Simulation summary

| formula | system | method | remark | shortest cell edge in the pseudocubic setting [Å] | intermediate pseudo-cubic cell parameter [Å] | largest pseudocubic lattice parameter [Å] |
|---|---|---|---|---|---|---|
| germanium-doped monoclinic ZrO₂, S.G. P21/c, 3.12% cation-site doping, 3.12% of O sites vacant and uncompensated | stress-free, one quasi-random Zr31GeO62 cell | DFT-LDA | not checked against measurements | 5.081 | 5.175 | 5.250 |
| La-doped m-ZrO₂ (P21/c), 12.5 cat% La, with 3.12% compensating O vacancies | clamped to the polar phase's (001) plane at 0% biaxial strain, in its own lowest orientation, one quasi-random Zr28La4O62 cell | r²SCAN | not checked against measurements | 5.150 | 5.296 | 5.399 |